Calculated properties

We ran PBEsol on a neutral Cu antisite on the Ni site (CuNi) in Pt₂NiCu₅ (space group Pbam, no. 55) (32-atom cell, from the pure elements) and found that its formation energy is -0.2 eV.
We ran r²SCAN on Co2Ni4Cu3Pt (space group C2) and found that its density is 10.73 g/cm³, its mean distance to the nearest neighbour is 2.469 Å, its lattice constant a is 4.390 Å, its lattice constant b is 12.62 Å, its lattice constant c is 4.391 Å and its β of the conventional cell is 110.1 °.
We ran PBEsol on ordered Rb₀.₅K₂.₅P (space group P3m1, no. 156) and found that its shear modulus (Hill average) is 6.67 GPa, its Young's modulus (Hill average) is 17.43 GPa, its elastic constant C11 is 25.30 GPa, its elastic constant C12 is 14.33 GPa and its elastic constant C13 is 5.72 GPa.
When NbSn₂S₆ (space group R3̄, no. 148) is calculated with r2SCAN+D3(BJ), the density of states within about 0.4 eV of the Fermi level is 0.240 states/eV per atom.
When NbSiC₂ (space group Pmn2₁, no. 31) is calculated with r2SCAN+D3(BJ)-ATM, the formation energy is 0.0 eV per atom.
When ScAg5 (space group F-43m) is calculated with PET-MAD-S 1.6 (machine-learned potential), the formation energy is -0.1 eV per atom.
When substitutional Hf (HfIr) in fcc Ir (space group Fm3̄m, no. 225) (1 in 27) is calculated with optB88-vdW, the density of states within about 0.4 eV of the Fermi level is 0.909 states/eV per atom.
We ran LDA on BaAg₂HfSe₄ (space group I222, no. 23) (remark: doubtful: it includes the strain energy of another functional's geometry) and found that its formation energy is -0.9 eV per atom.
We ran HSE06 on Ru₃RhPt₂(112̄0) (space group P3m1, no. 156) (4.1 Å film) (remark: doubtful: it includes the strain energy of another functional's geometry) and found that its surface energy is 2.7 J/m².
When a neutral As vacancy (next to 4 B) in Ga2AlB2As5 (space group R3m) (30-atom cell) is calculated with LDA (remark: doubtful), the net spin moment of the cell is 0.000 μB and the largest spin moment on one atom is 0.000 μB.
When a neutral In vacancy (site 1 of 2) in In2Ga3PSb4 (space group Cm) (30-atom cell) is calculated with r²SCAN (remark: doubtful), the net spin moment of the cell is 0.336 μB and the largest spin moment on one atom is 0.059 μB.
When the (001) surface of CaNi4Sn6 (space group I-42m) (9.4 Å film) is calculated with HSE06, the work function is 4.6 eV.
When a Hg dopant on a Ga site (HgGa) in Sc₆Ga₂N (space group Fm3̄m, no. 225) (1 in 8) is calculated with r²SCAN, the lattice constant a is 8.789 Å, the mean distance from the doped site to its 12 nearest neighbours is 3.129 Å and the change in volume per atom is 0.483 %.
When Ir substituting for Sr in SrSnO3 (space group Imma) (1 in 8) is calculated with PBEsol (remark: doubtful: the result may have an error that comes from the set-up or the analysis), the largest spin moment on one atom is 1.948 μB.
When a neutral Pt vacancy (VPt) (site 2 of 3) in La₂Pt₄InSi₃ (space group P4̄m2, no. 115) (30-atom cell, from the pure elements) is calculated with MACE-MPA-0 (machine-learned potential), the formation energy is 2.0 eV.
We ran SevenNet-l3i5 (machine-learned potential) on a neutral Li vacancy (4-fold site) in Cs2Li2TiO4 (space group P-1) (36-atom cell, from the pure elements) and found that its formation energy is 3.1 eV.
When Fe₁₃Co₃ (space group P4/mmm, no. 123) is calculated with PBEsol, the density of states within about 0.4 eV of the Fermi level is 0.800 states/eV per atom, the spin polarisation near the Fermi level is 16.20 % and the largest spin moment on one atom is 2.496 μB.
We ran PBEsol on Hf₂As(101̄0) (space group P6̄2m, no. 189) (12.5 Å film) and found that its density of states within about 0.2 eV of the Fermi level is 0.693 states/eV per atom.
We ran vdW-DF-cx on a neutral Ba vacancy (VBa) (8-fold site) in Ba₃PtAs₄ (space group Immm, no. 71) (40-atom cell) and found that its calculated gap between filled and empty levels is 0.000 eV.
When YScO₄(0 1 0) (space group Cm, no. 8) (8.9 Å film) is calculated with HSE06, the ionization potential is 5.1 eV.
We ran LDA on a Re dopant on a Si site (ReSi) in 3C-SiC (space group F4̄3m, no. 216) (1 in 27) (remark: doubtful: the moment doesn't fit the electron count, so bands are partly filled on this k-mesh) and found that its net spin moment of the cell is 1.447 μB and its largest spin moment on one atom is 0.880 μB.
We ran PBEsol on Cs₅HBr₄ (space group I4/mmm, no. 139) and found that its volume is 45 Å³ per atom.
When W₅Cr(1 0 0) (space group C2/m, no. 12) (9.3 Å film) is calculated with MACE-MPA-0 (machine-learned potential), the surface energy is 3.8 J/m².
When a neutral Ni-on-Mn antisite in MnFe2PtNi2 (space group Pmmm) (36-atom cell) is calculated with PBEsol, the density of states within about 0.4 eV of the Fermi level is 1.016 states/eV per atom, the spin polarisation near the Fermi level is 4.14 %, the net spin moment of the cell is 4.449 μB and the largest spin moment on one atom is 2.995 μB.